ZnNiBaAs₂ (I4̄m2, No. 119), (100) slab, thickness t = 4.1 Å by PBEsol => computed band gap 0.00 eV
YbNi, slab model of the (010) surface, ca. 10 Å thick by HISS => computed band gap 0.00 eV